Simulation summary

SevenNet-l3i5 (machine-learned potential) predicts that MgNbZn2 in P4/mmm, tetragonal has an incompressibility of 102 GPa. DFT-PBEsol gives ZrNb2Pd3Zn6 in Imm2 an incompressibility of 155 GPa. PET-MAD-S 1.6 (machine-learned potential) gives CsKTiF6 in P312 an incompressibility of 18 GPa. PET-OMAD-S (machine-learned potential) predicts that Na2Li2SrP2 in R-3m has an incompressibility of 35 GPa. PET-MAD-S 1.6+D3(BJ) (machine-learned potential) predicts that BrHILa in P6_3mc, hexagonal has an incompressibility of 23 GPa. SevenNet-l3i5 (machine-learned potential) gives Ba2CaGeTe4 in P2/m, monoclinic an incompressibility of 31 GPa. DFT-PBEsol gives HfRuSn in F-43m, cubic an incompressibility of 145 GPa. DFT-PBEsol predicts that B3O6Sb in C2, monoclinic has an incompressibility of 51 GPa.